transition-state theory on HSE06-D3(BJ)//r²SCAN+rVV10 run on silanol-terminated SiO2(101) in the α-cristobalite structure, α_OH = 4.9 OH/nm² (single silanols only), reaction O-Sb(OEt)2* → O-Sb(OH)(OEt)* + CH2=CH2 (alkene elimination; following O-H* + Sb(OEt)3 → O-Sb(OEt)2* + EtOH; the grafted Sb is bonded to one O of the surface), 1.63 nm² surface cell (remark: not checked against measurements) finished: log10[k(100 °C)/s⁻¹] = -17.0, log10[k(200 °C)/s⁻¹] = -10.7, log10[k(300 °C)/s⁻¹] = -6.5, log10[k(400 °C)/s⁻¹] = -3.6